First-principles data

1. Ti_Al at the Σ5 (310)[001] STGB of CsCl-type RuAl, solute concentration at the boundary of 1 atom/0.84 nm²: RPBE (remark: not checked against measurements) free-surface minus interface segregation energy per solute atom (Rice-Wang, negative = embrittling), with the most stable site on either fracture surface -0.02 eV
2. orthorhombic hafnium disilicide (space group Cmcm, no. 63), Si_Hf-V_Hf pair: GGA-PBEsol (remark: not checked against measurements) binding energy (positive means attraction) for Hf vacancy and Si on Hf's site 0.01 eV